Calculated properties

When a C atom (in C8H19N2OW; bonded to N and 3 C; one of 2 alike) of the adsorbed product of the step O-W(NtBu)2(NMe2)* + H2O → O-W(NtBu)2(OH)* + HNMe2 (earlier: W(NtBu)2(NMe2)2 binds at O-H and loses NMe2 as HNMe2) on amorphous InGaZnO4 with 6.9 OH per nm² (coverage 0.86 per nm²) is calculated with r2SCAN+rVV10 (remark: one small patch, and a learned potential made the glass; the surface is metastable, as it has a lower form; the product may have lower forms), the bond length C-N is 1.48 Å, the bond length C-C is 1.53 Å and the height above the adsorbate-free surface's top heavy atom is 2.1 Å.